First-principles data

* monoclinic Tl2CdNpS4 (P2/m): r²SCAN+rVV10 NN Np–S separation 2.67 Å, NN Cd–S separation 2.73 Å, NN Tl–S separation 3.13 Å